Task: estimate the HSE06 result for RbLaZnTe3 (Cmcm).
Answer: calculated band gap 2.29 eV

Task: estimate the r²SCAN+rVV10 result for famatinite In0.25Ga0.75As.
Answer: shallow-donor binding energy in the hydrogenic effective-mass approximation 3.0 meV, orbit radius of a donor electron in the hydrogenic model 170.1 Å and total (electronic + ionic) dielectric constant ε_0 for screening of a point charge 14.1